Calculated properties

[hybrid DFT (HSE06)] (11-20)-oriented MoAlN2 surface in P3m1, No. 156, 9.0 Å thick film (remark: doubtful: it includes the strain energy of another functional's geometry): E_surf = 0.84 J m⁻²
[OFR2] AgZn4In in F-43m, No. 216, neutral indium vacancy, 24-atom supercell, referenced to the pure elements (remark: doubtful: it includes the strain energy of another functional's geometry): formation enthalpy = -0.03 eV